formula, space group, case, method, remark, "closest aluminum–oxygen distance, charge state -1 [angstrom]", "closest aluminum–oxygen distance, charge state -3 [angstrom]"
ZrSiO4, I41/amd, interstitial Al, r2SCAN, this charge state isn't settled, 1.71, 1.81